4H-SiC, Pd on the Si site, 4H polytype, charge -2, spin 1, on the hexagonal site of Si, about C3v symmetry, nucleus: Pd with 4 C at 2.09 to 2.14 Å, part of the defect and with the most spin
functional: PBEsol on HSE06 geometries
remark: transition-metal guests' couplings missed their lab check; the ground state is unsure; the orbital term is left out, and may be large
axial ¹⁰⁵Pd hyperfine coupling b (A∥ = a + 2b): 14.3 MHz